RuOF4(ads) on Zn-precovered Ru(0001) with an Zn areal density of 15.7 × 10^14 cm⁻² (1.02 nm² surface supercell) was studied in optB88-vdW//rev-vdW-DF2 (remark: the same calculation in rev-vdW-DF2 missed its lab check on clean surfaces; an adsorbed state may be short-lived), where its energy of adsorption (negative = exothermic) equals -3.05 eV.